First-principles data

single Ag atom on freestanding 1H-MoSe$_{2}$ monolayer with an Se divacancy formed by removing the top and bottom Se atoms of one column
functional: RPBE on r2SCAN+rVV10 geometries
remark: the same calculation in r2SCAN+rVV10 missed its lab check
E$_{ads}$ at the most favorable site, referenced to the isolated atom, positive for binding: 1.33 eV
ΔE$_{TS}$ for atom permeation, referenced to the gas-phase atom: 1.73 eV
energy of the most strongly bound site measured from the adatom state on the pristine sheet: -1.16 eV
energy at the top of the pass-through path measured from the adatom state on the pristine monolayer: 1.89 eV

Cu (space group Fm-3m), Mo-Cl pair (Mo on Cu's site and Cl on Cu's site), 108-site supercell, 4.92 Å apart, on lattice sites 5.05 Å apart, sharing 1 host neighbour
functional: RPBE on rescaled r2SCAN geometries
remark: the same calculation in r2SCAN missed its lab check on indium's pairs in Cu and Ag
binding energy of the complex (positive if association is favoured): 0.097 eV

individual Ru atom on a free-standing 1H-WS$_{2}$ membrane with a hole of one W atom and the six S atoms bonded to it
functional: RPBE on r2SCAN+rVV10 geometries
remark: the same calculation in r2SCAN+rVV10 missed its lab check; the empty opening is metastable
E$_{ads}$ at the most favorable site, referenced to the isolated atom, positive for binding: 7.01 eV
energy of the most strongly bound site measured from the adatom state on the pristine sheet: -5.09 eV

one Mg atom on defect-free freestanding single-layer 1T-SnS$_{2}$
functional: rev-vdW-DF2 on r2SCAN+rVV10 geometries
remark: the same calculation in r2SCAN+rVV10 missed its lab check
E$_{ads}$ at the most favorable site, referenced to the isolated atom, positive for binding: 2.14 eV